{"compound": "rhombohedral CsGeBr3", "space_group": "R3m", "method": "HISS", "calculated band gap by HISS [eV]": 1.74, "calculated excess of the least direct gap over the band gap by HISS [eV]": 0.00}
{"compound": "monoclinic AlCuSi2As4", "space_group": "Pc", "method": "r2SCAN", "density-of-states mass of the electrons [mₑ]": 0.34, "electron mass in the lightest direction [mₑ]": 0.23, "electron mass in the heaviest direction [mₑ]": 0.67, "electrons' distance to the next band at their edge [eV]": 0.42, "density-of-states mass of the holes [mₑ]": 0.39, "hole mass in the lightest direction [mₑ]": 0.11}